compound & symmetry & system & functional & remark & equilibrium activation energy of diffusion as an interstitial, from its most stable site (Ta-rich) [eV] & equilibrium activation energy of diffusion as an interstitial, from its most stable site (N-rich) [eV] \\
\hline
tetragonal Ta4N3 & I4/mmm, tetragonal & Mo impurity, ordered alloy, μ at each rich limit fixed by the pure element or where vacancies form spontaneously, secondary phases not included & optB86b-vdW on r²SCAN geometries & not checked against measurements; this route is in doubt & 9.90 & 10.69 \\